Simulation summary

* aqueous species Sr(C2H7O7P2)(H2O)7⁺, capped square antiprismatic, singlet, ligand bound by 2 phosphoryl O, protonated at alcohol O and phosphoryl O ×3; ligand, in any protonation state: 1-hydroxyethane-1,1-diphosphonate: B3LYP-D4/C-PCM with no outer waters minimum bond length between Sr and the ligand's phosphoryl O 2.546 Å, maximum Sr–O_phosphoryl distance 2.613 Å, min. Sr–water bond length 2.653 Å, Sr–H2O bond length (max) 2.928 Å